Relaxed structures from a DFT study of an adlayer of Me-amd on Al/Ru-terminated RuAl(110)

They can include metastable forms and reference structures, such as a clean host or a free molecule. Learned potentials proposed many of the starting structures, and made any amorphous part.

A slab (Al56C8H18N4Ru56), relaxed in rev-vdW-DF2 with the first 56 atoms held:
142
Lattice="14.6617 0 0 -4.8872 12.0953 0 0 0 25" pbc="T T F"
Al 3.665 0 6
Al 10.996 0 6
Ru 1.222 0.864 6
Ru 8.553 0.864 6
Al 6.109 1.728 6
Al 13.44 1.728 6
Ru 3.665 2.592 6
Ru 10.996 2.592 6
Al 1.222 3.456 6
Al 8.553 3.456 6
Ru -1.222 4.32 6
Ru 6.109 4.32 6
Al 3.665 5.184 6
Al 10.996 5.184 6
Ru 1.222 6.048 6
Ru 8.553 6.048 6
Al -1.222 6.912 6
Al 6.109 6.912 6
Ru 3.665 7.776 6
Ru 10.996 7.776 6
Al 1.222 8.639 6
Al 8.553 8.639 6
Ru -1.222 9.503 6
Ru 6.109 9.503 6
Al -3.665 10.367 6
Al 3.665 10.367 6
Ru 1.222 11.231 6
Ru 8.553 11.231 6
Al 0 0 8.116
Al 7.331 0 8.116
Ru 4.887 0.864 8.116
Ru 12.218 0.864 8.116
Al 2.444 1.728 8.116
Al 9.774 1.728 8.116
Ru 0 2.592 8.116
Ru 7.331 2.592 8.116
Al 4.887 3.456 8.116
Al 12.218 3.456 8.116
Ru 2.444 4.32 8.116
Ru 9.774 4.32 8.116
Al 0 5.184 8.116
Al 7.331 5.184 8.116
Ru -2.444 6.048 8.116
Ru 4.887 6.048 8.116
Al 2.444 6.912 8.116
Al 9.774 6.912 8.116
Ru 0 7.776 8.116
Ru 7.331 7.776 8.116
Al -2.444 8.639 8.116
Al 4.887 8.639 8.116
Ru 2.444 9.503 8.116
Ru 9.774 9.503 8.116
Al 0 10.367 8.116
Al 7.331 10.367 8.116
Ru -2.444 11.231 8.116
Ru 4.887 11.231 8.116
Al 3.66 0.004 10.202
Ru 1.209 0.871 10.215
Ru 8.539 0.865 10.21
Al 6.096 1.729 10.198
Al 13.446 1.735 10.214
Ru 3.656 2.606 10.213
Ru 10.983 2.59 10.212
Al 8.561 3.463 10.23
Ru -1.22 4.321 10.216
Ru 6.109 4.32 10.211
Al 3.657 5.178 10.23
Ru 1.232 6.048 10.216
Ru 8.563 6.035 10.216
Al -1.23 6.905 10.214
Al 6.121 6.911 10.198
Ru 3.679 7.775 10.209
Ru 11.006 7.767 10.217
Al 1.237 8.646 10.199
Al 8.558 8.635 10.202
Ru -1.212 9.503 10.212
Ru 6.112 9.501 10.21
Al -3.665 10.367 10.201
Al 3.666 10.367 10.213
Ru 1.22 11.234 10.21
Ru 8.544 11.231 10.213
Al 6.094 12.089 10.2
Al 1.222 3.459 10.268
Al 10.996 5.181 10.268
Al 0 0.005 12.318
Ru 12.197 0.84 12.277
Ru 4.888 0.86 12.302
Al 2.459 1.705 12.288
Al 9.753 1.736 12.314
Ru 7.295 2.571 12.288
Al 12.239 3.424 12.256
Al 4.869 3.474 12.316
Al -0.017 5.211 12.272
Al 7.35 5.166 12.313
Ru 4.922 6.071 12.288
Al 2.465 6.903 12.312
Al 9.762 6.929 12.299
Ru 0.02 7.801 12.275
Ru 7.33 7.78 12.302
Al -2.444 8.633 12.313
Al 4.886 8.653 12.343
Ru 2.446 9.5 12.312
Ru 9.771 9.513 12.299
Al 0.011 10.377 12.344
Al 7.319 10.358 12.344
Ru -2.44 11.22 12.299
Ru 4.885 11.236 12.312
Al 2.445 12.084 12.343
Ru 0.026 2.607 12.436
Ru 12.195 6.026 12.434
Ru 2.401 4.292 12.451
Ru 9.821 4.342 12.453
N 0.2 2.82 14.494
N 2.153 4.114 14.511
N 10.131 4.436 14.509
N 12.077 5.741 14.488
H 12.967 1.942 14.685
H 8.27 3.497 14.717
H 3.706 5.506 14.717
H -1.018 7.121 14.661
C 1.222 3.395 15.155
C 11.155 5.02 15.151
C -0.818 2.145 15.315
C 9.136 3.745 15.342
C 3.163 4.788 15.343
C -1.552 6.404 15.298
H -0.459 1.172 15.696
H 9.531 2.795 15.748
H 3.904 4.073 15.743
H -0.805 5.681 15.678
H -1.982 6.96 16.148
H 13.521 2.765 16.169
H 8.788 4.375 16.178
H 2.705 5.34 16.181
C 1.332 3.21 16.654
C 11.272 4.856 16.652
H 0.908 2.251 16.968
H 2.376 3.235 16.98
H 10.897 3.879 16.973
H 12.31 4.944 16.988
H 0.797 4.005 17.2
H 10.686 5.626 17.181

A slab (Al56C8H18N4Ru56), relaxed in rev-vdW-DF2 with the first 56 atoms held:
142
Lattice="14.6617 0 0 -4.8872 12.0953 0 0 0 25" pbc="T T F"
Al 3.665 0 6
Al 10.996 0 6
Ru 1.222 0.864 6
Ru 8.553 0.864 6
Al 6.109 1.728 6
Al 13.44 1.728 6
Ru 3.665 2.592 6
Ru 10.996 2.592 6
Al 1.222 3.456 6
Al 8.553 3.456 6
Ru -1.222 4.32 6
Ru 6.109 4.32 6
Al 3.665 5.184 6
Al 10.996 5.184 6
Ru 1.222 6.048 6
Ru 8.553 6.048 6
Al -1.222 6.912 6
Al 6.109 6.912 6
Ru 3.665 7.776 6
Ru 10.996 7.776 6
Al 1.222 8.639 6
Al 8.553 8.639 6
Ru -1.222 9.503 6
Ru 6.109 9.503 6
Al -3.665 10.367 6
Al 3.665 10.367 6
Ru 1.222 11.231 6
Ru 8.553 11.231 6
Al 0 0 8.116
Al 7.331 0 8.116
Ru 4.887 0.864 8.116
Ru 12.218 0.864 8.116
Al 2.444 1.728 8.116
Al 9.774 1.728 8.116
Ru 0 2.592 8.116
Ru 7.331 2.592 8.116
Al 4.887 3.456 8.116
Al 12.218 3.456 8.116
Ru 2.444 4.32 8.116
Ru 9.774 4.32 8.116
Al 0 5.184 8.116
Al 7.331 5.184 8.116
Ru -2.444 6.048 8.116
Ru 4.887 6.048 8.116
Al 2.444 6.912 8.116
Al 9.774 6.912 8.116
Ru 0 7.776 8.116
Ru 7.331 7.776 8.116
Al -2.444 8.639 8.116
Al 4.887 8.639 8.116
Ru 2.444 9.503 8.116
Ru 9.774 9.503 8.116
Al 0 10.367 8.116
Al 7.331 10.367 8.116
Ru -2.444 11.231 8.116
Ru 4.887 11.231 8.116
Al 3.675 0.005 10.215
Al 11.005 0.013 10.196
Ru 1.221 0.852 10.21
Ru 8.556 0.875 10.212
Al 13.441 1.728 10.215
Ru 3.672 2.581 10.217
Ru 10.998 2.602 10.21
Al 1.22 3.45 10.2
Al 8.54 3.449 10.228
Ru -1.226 4.321 10.21
Ru 6.117 4.314 10.218
Al 3.666 5.183 10.19
Al 10.996 5.184 10.199
Ru 8.558 6.046 10.21
Ru 1.214 6.053 10.218
Al -1.209 6.918 10.228
Al 6.111 6.917 10.2
Ru 3.659 7.786 10.217
Ru 10.995 7.765 10.21
Al 8.552 8.639 10.215
Ru -1.224 9.492 10.212
Ru 6.11 9.515 10.21
Al -3.674 10.354 10.196
Al 3.656 10.362 10.215
Ru 1.222 11.231 10.219
Ru 8.553 11.231 10.209
Al 6.112 1.729 10.269
Al 1.219 8.638 10.269
Al 14.634 0.011 12.343
Ru 12.207 0.862 12.312
Al 2.442 1.722 12.309
Al 9.769 1.743 12.313
Ru 0.013 2.603 12.306
Al 12.232 3.444 12.346
Al 4.881 3.464 12.298
Ru 2.448 4.323 12.289
Ru 9.797 4.332 12.291
Al -0.012 5.192 12.315
Al 7.343 5.174 12.315
Ru 4.884 6.043 12.289
Ru 12.196 6.035 12.291
Al 2.451 6.902 12.298
Al 9.761 6.922 12.346
Ru 7.318 7.764 12.306
Al -2.438 8.623 12.313
Al 4.889 8.644 12.309
Ru 9.786 9.504 12.312
Al -0.03 10.395 12.266
Al 7.359 10.355 12.343
Ru -2.485 11.222 12.274
Ru 4.929 11.239 12.274
Al 2.475 12.067 12.266
Ru 4.915 0.879 12.437
Ru 2.417 9.488 12.437
Ru 7.292 2.558 12.453
Ru 0.039 7.808 12.453
N 5.191 0.941 14.494
N 7.091 2.313 14.51
N 0.243 8.05 14.51
N 2.142 9.422 14.495
H 8.642 3.709 14.702
H -1.309 6.655 14.7
H 3.967 10.439 14.652
H -1.521 12.02 14.652
C 6.175 1.576 15.157
C 1.16 8.786 15.158
C 4.188 0.237 15.308
C 8.083 3.014 15.339
C -0.747 7.346 15.34
C 3.146 10.125 15.309
H 8.814 2.312 15.782
H -1.476 8.046 15.788
H 2.729 11.036 15.777
H -0.282 11.419 15.773
H 3.766 0.882 16.098
H 7.608 3.596 16.148
H -0.271 6.759 16.143
H 3.569 9.478 16.097
C 6.254 1.467 16.666
C 1.084 8.891 16.667
H 5.768 0.561 17.037
H 7.295 1.455 17.007
H 0.044 8.893 17.013
H 1.564 9.801 17.038
H 5.762 2.329 17.147
H 1.587 8.033 17.144

A slab (Al56C12H27N6Ru56), relaxed in rev-vdW-DF2 with the first 56 atoms held:
157
Lattice="14.6617 0 0 -4.8872 12.0953 0 0 0 25" pbc="T T F"
Al 3.665 0 6
Al 10.996 0 6
Ru 1.222 0.864 6
Ru 8.553 0.864 6
Al 6.109 1.728 6
Al 13.44 1.728 6
Ru 3.665 2.592 6
Ru 10.996 2.592 6
Al 1.222 3.456 6
Al 8.553 3.456 6
Ru -1.222 4.32 6
Ru 6.109 4.32 6
Al 3.665 5.184 6
Al 10.996 5.184 6
Ru 1.222 6.048 6
Ru 8.553 6.048 6
Al -1.222 6.912 6
Al 6.109 6.912 6
Ru 3.665 7.776 6
Ru 10.996 7.776 6
Al 1.222 8.639 6
Al 8.553 8.639 6
Ru -1.222 9.503 6
Ru 6.109 9.503 6
Al -3.665 10.367 6
Al 3.665 10.367 6
Ru 1.222 11.231 6
Ru 8.553 11.231 6
Al 0 0 8.116
Al 7.331 0 8.116
Ru 4.887 0.864 8.116
Ru 12.218 0.864 8.116
Al 2.444 1.728 8.116
Al 9.774 1.728 8.116
Ru 0 2.592 8.116
Ru 7.331 2.592 8.116
Al 4.887 3.456 8.116
Al 12.218 3.456 8.116
Ru 2.444 4.32 8.116
Ru 9.774 4.32 8.116
Al 0 5.184 8.116
Al 7.331 5.184 8.116
Ru -2.444 6.048 8.116
Ru 4.887 6.048 8.116
Al 2.444 6.912 8.116
Al 9.774 6.912 8.116
Ru 0 7.776 8.116
Ru 7.331 7.776 8.116
Al -2.444 8.639 8.116
Al 4.887 8.639 8.116
Ru 2.444 9.503 8.116
Ru 9.774 9.503 8.116
Al 0 10.367 8.116
Al 7.331 10.367 8.116
Ru -2.444 11.231 8.116
Ru 4.887 11.231 8.116
Al 3.678 0.004 10.223
Ru 1.224 0.854 10.21
Ru 8.557 0.871 10.218
Al 13.449 1.733 10.21
Ru 3.663 2.582 10.213
Ru 11.005 2.601 10.209
Al 1.215 3.443 10.199
Al 8.545 3.453 10.211
Ru -1.222 4.32 10.209
Ru 6.107 4.319 10.219
Al 3.673 5.188 10.213
Al 11.003 5.196 10.199
Ru 1.214 6.038 10.21
Ru 8.557 6.06 10.209
Al -1.23 6.906 10.21
Ru 3.661 7.769 10.218
Ru 10.994 7.785 10.21
Al 1.229 8.642 10.218
Al 8.539 8.636 10.224
Ru -1.227 9.497 10.21
Ru 6.114 9.509 10.217
Al -3.665 10.367 10.203
Ru 1.217 11.226 10.217
Ru 8.558 11.237 10.21
Al 6.1 12.093 10.218
Al 6.106 1.728 10.259
Al 6.112 6.913 10.258
Al 3.665 10.368 10.254
Al 4.894 8.632 12.249
Al 2.446 12.089 12.249
Al 0.004 0.005 12.348
Ru 12.237 0.871 12.286
Al 2.454 1.715 12.315
Al 9.785 1.725 12.293
Ru 0.017 2.595 12.318
Al 4.859 3.475 12.273
Al 12.246 3.45 12.345
Ru 2.407 4.316 12.275
Ru 9.812 4.324 12.276
Al -0.026 5.188 12.346
Al 7.364 5.154 12.257
Ru 12.201 6.045 12.317
Al 2.436 6.911 12.293
Al 9.766 6.924 12.316
Ru -0.019 7.769 12.286
Al -2.446 8.634 12.348
Ru 9.784 9.515 12.292
Al 0 10.365 12.295
Al 7.333 10.366 12.295
Ru -2.454 11.222 12.291
Ru 4.929 0.888 12.441
Ru 7.308 2.572 12.428
Ru 4.917 6.059 12.43
Ru 7.295 7.743 12.445
Ru 2.478 9.518 12.432
Ru 4.859 11.208 12.433
N 5.25 0.962 14.498
N 7.127 2.368 14.486
N 5.176 6.151 14.489
N 7.058 7.55 14.506
N 2.76 9.616 14.489
N 4.664 10.987 14.49
H 11.043 0.347 14.701
H 8.583 3.86 14.689
H 3.343 5.156 14.684
H 0.912 8.652 14.702
H 8.539 9.015 14.727
H -1.474 12.075 14.713
C 6.256 1.576 15.139
C 6.175 6.768 15.147
C 3.775 10.214 15.137
C 4.289 0.221 15.327
C 8.109 3.088 15.309
C 4.222 5.382 15.301
C 8.051 8.246 15.337
C 1.796 8.872 15.313
C 5.66 11.683 15.318
H 4.651 4.415 15.629
H 8.915 2.422 15.671
H 8.843 7.559 15.691
H 2.209 7.904 15.653
H 6.444 10.996 15.684
H -0.177 11.36 15.69
H 10.086 0.094 16.185
H 3.947 0.813 16.194
H 7.64 3.581 16.179
H 3.883 5.94 16.192
H 7.591 8.737 16.212
H 1.471 9.448 16.197
C 6.427 1.36 16.629
C 6.327 6.553 16.64
C 3.934 9.989 16.628
H 6.06 0.373 16.93
H 7.481 1.432 16.922
H 5.932 5.578 16.945
H 7.379 6.595 16.939
H 3.566 9 16.919
H 4.985 10.06 16.929
H 5.87 2.11 17.216
H 5.787 7.323 17.218
H 3.372 10.736 17.215

A slab (Al56C12H27N6Ru56), relaxed in rev-vdW-DF2 with the first 56 atoms held:
157
Lattice="14.6617 0 0 -4.8872 12.0953 0 0 0 25" pbc="T T F"
Al 3.665 0 6
Al 10.996 0 6
Ru 1.222 0.864 6
Ru 8.553 0.864 6
Al 6.109 1.728 6
Al 13.44 1.728 6
Ru 3.665 2.592 6
Ru 10.996 2.592 6
Al 1.222 3.456 6
Al 8.553 3.456 6
Ru -1.222 4.32 6
Ru 6.109 4.32 6
Al 3.665 5.184 6
Al 10.996 5.184 6
Ru 1.222 6.048 6
Ru 8.553 6.048 6
Al -1.222 6.912 6
Al 6.109 6.912 6
Ru 3.665 7.776 6
Ru 10.996 7.776 6
Al 1.222 8.639 6
Al 8.553 8.639 6
Ru -1.222 9.503 6
Ru 6.109 9.503 6
Al -3.665 10.367 6
Al 3.665 10.367 6
Ru 1.222 11.231 6
Ru 8.553 11.231 6
Al 0 0 8.116
Al 7.331 0 8.116
Ru 4.887 0.864 8.116
Ru 12.218 0.864 8.116
Al 2.444 1.728 8.116
Al 9.774 1.728 8.116
Ru 0 2.592 8.116
Ru 7.331 2.592 8.116
Al 4.887 3.456 8.116
Al 12.218 3.456 8.116
Ru 2.444 4.32 8.116
Ru 9.774 4.32 8.116
Al 0 5.184 8.116
Al 7.331 5.184 8.116
Ru -2.444 6.048 8.116
Ru 4.887 6.048 8.116
Al 2.444 6.912 8.116
Al 9.774 6.912 8.116
Ru 0 7.776 8.116
Ru 7.331 7.776 8.116
Al -2.444 8.639 8.116
Al 4.887 8.639 8.116
Ru 2.444 9.503 8.116
Ru 9.774 9.503 8.116
Al 0 10.367 8.116
Al 7.331 10.367 8.116
Ru -2.444 11.231 8.116
Ru 4.887 11.231 8.116
Al 3.674 0.004 10.212
Al 11.003 0.012 10.199
Ru 1.214 0.854 10.21
Ru 8.556 0.876 10.211
Al 13.431 1.722 10.21
Ru 3.661 2.586 10.218
Ru 10.993 2.601 10.21
Al 1.229 3.458 10.217
Al 8.539 3.452 10.224
Ru -1.228 4.314 10.208
Ru 6.114 4.325 10.218
Al 10.996 5.184 10.203
Ru 1.219 6.044 10.219
Ru 8.559 6.053 10.21
Al -1.209 6.915 10.224
Al 6.101 6.91 10.217
Ru 3.668 7.781 10.219
Ru 10.999 7.766 10.21
Al 8.562 8.645 10.21
Ru -1.225 9.492 10.212
Ru 6.118 9.513 10.208
Al -3.672 10.355 10.199
Al 3.658 10.364 10.212
Ru 1.222 11.231 10.218
Ru 8.553 11.232 10.209
Al 6.112 1.729 10.259
Al 3.665 5.184 10.254
Al 1.219 8.639 10.259
Al 14.635 0.006 12.345
Ru 12.201 0.861 12.317
Al 2.433 1.731 12.293
Al 9.765 1.74 12.317
Ru -0.02 2.586 12.286
Al 12.215 3.45 12.348
Al 4.892 3.451 12.25
Ru 9.784 4.331 12.292
Al -0.001 5.183 12.289
Al 7.333 5.184 12.296
Ru 12.208 6.035 12.292
Al 2.443 6.91 12.258
Al 9.778 6.917 12.348
Ru 7.35 7.784 12.286
Al -2.433 8.626 12.318
Al 4.899 8.635 12.285
Ru 9.792 9.507 12.318
Al -0.031 10.393 12.267
Al 7.359 10.362 12.345
Ru -2.482 11.229 12.275
Ru 4.926 11.233 12.275
Al 2.476 12.066 12.265
Ru 4.915 0.878 12.431
Ru 7.294 2.56 12.445
Ru 2.477 4.337 12.43
Ru 4.858 6.025 12.43
Ru 0.039 7.806 12.442
Ru 2.417 9.487 12.428
N 5.154 0.997 14.492
N 7.045 2.384 14.507
N 2.735 4.469 14.487
N 4.647 5.828 14.487
N 0.311 7.948 14.503
N 2.204 9.332 14.488
H 4.023 10.36 14.646
H 0.885 3.503 14.682
H 8.555 3.822 14.716
H -1.229 6.539 14.689
H 6.168 7.256 14.68
H -1.567 12.094 14.669
C 3.738 5.082 15.138
C 6.144 1.626 15.152
C 1.234 8.676 15.151
C 4.176 0.26 15.306
C 8.038 3.08 15.337
C 1.743 3.766 15.314
C 5.634 6.538 15.314
C -0.663 7.223 15.333
C 3.208 10.032 15.304
H 8.807 2.386 15.726
H 2.146 2.822 15.728
H 6.389 5.85 15.737
H -0.29 11.409 15.697
H -1.392 7.909 15.803
H 2.789 10.937 15.785
H 1.377 4.392 16.146
H -0.172 6.627 16.123
H 5.158 7.096 16.14
H 3.64 9.381 16.085
H 3.8 0.859 16.155
H 7.573 3.607 16.189
C 3.854 4.918 16.64
C 6.261 1.462 16.655
C 1.175 8.76 16.663
H 5.816 0.523 16.995
H 7.31 1.47 16.971
H 3.459 3.95 16.967
H 4.896 4.985 16.97
H 0.142 8.723 17.024
H 1.629 9.683 17.036
H 1.715 7.917 17.129
H 5.752 2.282 17.19
H 3.29 5.7 17.177

A slab (Al56C12H27N6Ru56), relaxed in rev-vdW-DF2 with the first 56 atoms held:
157
Lattice="14.6617 0 0 -4.8872 12.0953 0 0 0 25" pbc="T T F"
Al 3.665 0 6
Al 10.996 0 6
Ru 1.222 0.864 6
Ru 8.553 0.864 6
Al 6.109 1.728 6
Al 13.44 1.728 6
Ru 3.665 2.592 6
Ru 10.996 2.592 6
Al 1.222 3.456 6
Al 8.553 3.456 6
Ru -1.222 4.32 6
Ru 6.109 4.32 6
Al 3.665 5.184 6
Al 10.996 5.184 6
Ru 1.222 6.048 6
Ru 8.553 6.048 6
Al -1.222 6.912 6
Al 6.109 6.912 6
Ru 3.665 7.776 6
Ru 10.996 7.776 6
Al 1.222 8.639 6
Al 8.553 8.639 6
Ru -1.222 9.503 6
Ru 6.109 9.503 6
Al -3.665 10.367 6
Al 3.665 10.367 6
Ru 1.222 11.231 6
Ru 8.553 11.231 6
Al 0 0 8.116
Al 7.331 0 8.116
Ru 4.887 0.864 8.116
Ru 12.218 0.864 8.116
Al 2.444 1.728 8.116
Al 9.774 1.728 8.116
Ru 0 2.592 8.116
Ru 7.331 2.592 8.116
Al 4.887 3.456 8.116
Al 12.218 3.456 8.116
Ru 2.444 4.32 8.116
Ru 9.774 4.32 8.116
Al 0 5.184 8.116
Al 7.331 5.184 8.116
Ru -2.444 6.048 8.116
Ru 4.887 6.048 8.116
Al 2.444 6.912 8.116
Al 9.774 6.912 8.116
Ru 0 7.776 8.116
Ru 7.331 7.776 8.116
Al -2.444 8.639 8.116
Al 4.887 8.639 8.116
Ru 2.444 9.503 8.116
Ru 9.774 9.503 8.116
Al 0 10.367 8.116
Al 7.331 10.367 8.116
Ru -2.444 11.231 8.116
Ru 4.887 11.231 8.116
Al 3.672 0.007 10.228
Ru 1.215 0.867 10.209
Ru 8.554 0.863 10.213
Al 13.42 1.714 10.223
Ru 3.664 2.586 10.217
Ru 11.005 2.594 10.214
Al 1.243 3.466 10.213
Al 8.544 3.452 10.211
Ru -1.212 4.309 10.21
Ru 6.113 4.326 10.216
Al 11.011 5.19 10.204
Ru 1.226 6.035 10.212
Ru 8.562 6.056 10.21
Al -1.221 6.906 10.207
Al 6.098 6.909 10.217
Ru 3.664 7.769 10.216
Ru 10.998 7.779 10.209
Al 1.21 8.631 10.191
Al 8.557 8.65 10.197
Ru -1.233 9.502 10.21
Ru 6.108 9.513 10.213
Al -3.675 10.369 10.2
Al 3.675 10.373 10.211
Ru 1.21 11.228 10.215
Ru 8.544 11.244 10.213
Al 10.996 0.005 10.275
Al 6.11 1.725 10.26
Al 3.664 5.183 10.27
Al 4.89 3.453 12.25
Al 14.637 0.013 12.315
Al 2.456 1.717 12.296
Al 9.754 1.757 12.267
Ru 0.007 2.596 12.264
Al 12.223 3.451 12.321
Ru 9.786 4.347 12.278
Al 0.008 5.186 12.314
Al 7.328 5.188 12.29
Ru -2.427 6.049 12.312
Al 2.425 6.91 12.292
Al 9.803 6.917 12.346
Ru -0.004 7.787 12.303
Ru 7.365 7.781 12.279
Al -2.446 8.633 12.344
Al 4.897 8.633 12.281
Ru 2.413 9.481 12.273
Ru 9.778 9.503 12.309
Al -0.035 10.386 12.318
Al 7.344 10.356 12.295
Ru -2.485 11.219 12.288
Al 2.466 12.069 12.263
Ru 4.935 0.887 12.448
Ru 7.31 2.575 12.43
Ru 4.861 6.031 12.442
Ru 4.903 11.241 12.434
Ru 12.166 0.837 12.473
Ru 2.479 4.336 12.458
N 11.853 0.707 14.528
N 5.183 1.068 14.51
N 7.121 2.39 14.491
N 2.802 4.405 14.506
N 4.712 5.762 14.498
N 5.047 11.458 14.498
H 3.49 10.065 14.637
H 3.327 0.122 14.727
H 13.682 1.698 14.724
H 0.947 3.459 14.7
H 8.668 3.792 14.667
H 6.231 7.192 14.683
C 10.854 0.079 15.168
C 6.199 1.666 15.153
C 3.813 5.009 15.153
C 4.202 0.358 15.344
C 8.141 3.07 15.304
C 1.806 3.71 15.335
C 5.705 6.47 15.32
C 4.053 10.732 15.302
C 12.841 1.404 15.362
H 8.896 2.36 15.691
H 2.2 2.763 15.747
H 6.466 5.782 15.732
H -0.283 11.494 15.722
H 12.424 2.327 15.806
H 3.324 11.418 15.775
H 4.524 10.115 16.089
H 13.231 0.76 16.169
H 3.868 0.965 16.204
H 7.701 3.619 16.156
H 1.445 4.342 16.165
H 5.234 7.022 16.153
C 10.774 0.177 16.678
C 6.318 1.5 16.656
C 3.938 4.841 16.653
H 9.753 0.027 17.042
H 5.969 0.511 16.971
H 11.115 1.157 17.03
H 7.352 1.614 16.995
H 3.532 3.878 16.981
H 4.984 4.893 16.973
H 5.709 2.248 17.193
H 3.388 5.631 17.192
H 6.525 11.511 17.157

A slab (Al56C12H27N6Ru56), relaxed in rev-vdW-DF2 with the first 56 atoms held:
157
Lattice="14.6617 0 0 -4.8872 12.0953 0 0 0 25" pbc="T T F"
Al 3.665 0 6
Al 10.996 0 6
Ru 1.222 0.864 6
Ru 8.553 0.864 6
Al 6.109 1.728 6
Al 13.44 1.728 6
Ru 3.665 2.592 6
Ru 10.996 2.592 6
Al 1.222 3.456 6
Al 8.553 3.456 6
Ru -1.222 4.32 6
Ru 6.109 4.32 6
Al 3.665 5.184 6
Al 10.996 5.184 6
Ru 1.222 6.048 6
Ru 8.553 6.048 6
Al -1.222 6.912 6
Al 6.109 6.912 6
Ru 3.665 7.776 6
Ru 10.996 7.776 6
Al 1.222 8.639 6
Al 8.553 8.639 6
Ru -1.222 9.503 6
Ru 6.109 9.503 6
Al -3.665 10.367 6
Al 3.665 10.367 6
Ru 1.222 11.231 6
Ru 8.553 11.231 6
Al 0 0 8.116
Al 7.331 0 8.116
Ru 4.887 0.864 8.116
Ru 12.218 0.864 8.116
Al 2.444 1.728 8.116
Al 9.774 1.728 8.116
Ru 0 2.592 8.116
Ru 7.331 2.592 8.116
Al 4.887 3.456 8.116
Al 12.218 3.456 8.116
Ru 2.444 4.32 8.116
Ru 9.774 4.32 8.116
Al 0 5.184 8.116
Al 7.331 5.184 8.116
Ru -2.444 6.048 8.116
Ru 4.887 6.048 8.116
Al 2.444 6.912 8.116
Al 9.774 6.912 8.116
Ru 0 7.776 8.116
Ru 7.331 7.776 8.116
Al -2.444 8.639 8.116
Al 4.887 8.639 8.116
Ru 2.444 9.503 8.116
Ru 9.774 9.503 8.116
Al 0 10.367 8.116
Al 7.331 10.367 8.116
Ru -2.444 11.231 8.116
Ru 4.887 11.231 8.116
Al 3.671 0.005 10.207
Al 10.994 0.007 10.192
Ru 1.209 0.861 10.213
Ru 8.553 0.876 10.21
Al 13.45 1.736 10.233
Ru 3.667 2.594 10.216
Ru 10.996 2.592 10.21
Al 8.542 3.449 10.233
Ru -1.22 4.31 10.214
Ru 6.119 4.321 10.218
Al 3.659 5.181 10.207
Al 10.998 5.176 10.192
Ru 1.221 6.046 10.218
Ru 8.562 6.047 10.209
Al -1.21 6.916 10.218
Al 6.121 6.923 10.193
Ru 3.671 7.789 10.212
Ru 10.996 7.763 10.21
Al 8.553 8.639 10.217
Ru -1.225 9.492 10.216
Ru 6.11 9.515 10.211
Al -3.678 10.355 10.193
Al 3.652 10.364 10.219
Ru 1.218 11.23 10.219
Ru 8.544 11.232 10.21
Al 6.112 1.732 10.263
Al 1.219 3.452 10.263
Al 1.222 8.64 10.262
Al 14.63 0.015 12.32
Ru 12.18 0.848 12.293
Al 2.461 1.7 12.261
Al 9.752 1.751 12.318
Al 12.242 3.432 12.316
Al 4.876 3.477 12.277
Ru 9.811 4.338 12.293
Al -0.023 5.206 12.277
Al 7.362 5.166 12.316
Ru 12.183 6.038 12.28
Ru 4.921 6.068 12.27
Al 2.468 6.887 12.261
Al 9.751 6.929 12.349
Ru 7.317 7.768 12.311
Al -2.439 8.619 12.317
Al 4.884 8.659 12.319
Ru 9.788 9.51 12.312
Al -0.021 10.384 12.277
Al 7.355 10.35 12.349
Ru -2.478 11.211 12.269
Ru 4.921 11.243 12.282
Al 2.471 12.064 12.262
Ru 4.908 0.874 12.422
Ru 2.429 4.302 12.422
Ru 0.038 7.793 12.437
Ru 2.41 9.477 12.442
Ru 0.054 2.622 12.456
Ru 7.282 2.553 12.455
N 5.131 0.973 14.485
N 7.046 2.324 14.518
N 0.359 2.754 14.518
N 2.273 4.106 14.484
N 0.344 7.848 14.497
N 2.172 9.315 14.504
H 3.269 0.03 14.663
H 13.162 1.819 14.746
H 8.558 3.756 14.739
H 3.777 5.552 14.669
H -1.463 6.809 14.7
H 3.568 10.861 14.723
C 1.382 3.347 15.15
C 1.322 8.496 15.149
C 6.139 1.568 15.152
C 4.144 0.241 15.292
C 3.297 4.784 15.291
C -0.585 7.052 15.312
C 3.126 10.064 15.334
C -0.616 2.042 15.355
C 8.038 3.014 15.356
H 4.092 4.086 15.618
H -0.13 6.094 15.63
H -0.347 11.361 15.638
H -0.217 1.076 15.718
H 8.803 2.315 15.743
H 3.959 9.425 15.682
H 3.808 0.82 16.171
H -0.938 2.646 16.222
H 7.569 3.539 16.206
H 2.87 5.278 16.182
H -0.933 7.599 16.205
H 2.641 10.525 16.212
C 6.26 1.361 16.649
C 1.553 3.138 16.641
C 1.494 8.28 16.639
H 5.861 0.387 16.95
H 1.166 2.161 16.95
H 2.608 3.187 16.93
H 1.146 7.286 16.938
H 2.545 8.369 16.932
H 7.305 1.409 16.972
H 5.706 2.134 17.21
H 1.013 3.905 17.224
H 0.922 9.019 17.226
